[r²SCAN] NaNpO₄ (Cmmm): density = 6.30 g/cm3, energy relative to competing phases = 68 meV atom⁻¹, E_coh per atom = 5.34 eV per atom
[GGA-PBEsol] Ge15P8Te4 (Pm-3n): density = 5.58 g/cm3, energy relative to competing phases = 24 meV atom⁻¹
[r²SCAN] Li2Ta7C6N2 (C2/m): density = 11.82 g/cm3, energy relative to competing phases = 88 meV atom⁻¹, E_coh per atom = 7.41 eV per atom, D(EF) = 0.30 per eV per atom
[GGA-PBEsol] CsY3Te4 (R-3m): density = 5.80 g/cm3, D(EF) = 0.43 per eV per atom
[r²SCAN] aluminum vanadate (AlVO₄) (P3₁21): density = 2.53 g/cm3, E_coh per atom = 6.10 eV per atom
[r²SCAN] potassium dihydrogen vanadate (KVO₂(OH)₂) (Fdd2): density = 2.41 g/cm3, energy relative to competing phases = 18 meV atom⁻¹, E_coh per atom = 4.66 eV per atom
[r²SCAN] Rh₂Pd₅Au₆Hg₂Cd₁₂ (Cmmm): density = 12.53 g/cm3, energy relative to competing phases = 31 meV atom⁻¹, D(EF) = 0.30 per eV per atom
[r²SCAN] Ag₃ZrO₆ (R-3): density = 6.48 g/cm3, energy relative to competing phases = 226 meV atom⁻¹, E_coh per atom = 4.11 eV per atom, D(EF) = 0.44 per eV per atom
[r2SCAN+rVV10] CdZn₂Sn₃N₆ (C222): density = 6.75 g/cm3, energy relative to competing phases = 58 meV atom⁻¹, E_coh per atom = 3.68 eV per atom
[r²SCAN] Hf8TiGe15O48 (P1), no spin: density = 5.45 g/cm3, E_coh per atom = 5.94 eV per atom
[r²SCAN] Ni₄ZnAl₂Ge (I4/mmm): density = 7.53 g/cm3, energy relative to competing phases = 38 meV atom⁻¹, E_coh per atom = 4.32 eV per atom, D(EF) = 0.42 per eV per atom
[r²SCAN] PtZnSi (F-43m): density = 9.80 g/cm3, energy relative to competing phases = 59 meV atom⁻¹, E_coh per atom = 4.40 eV per atom, D(EF) = 0.37 per eV per atom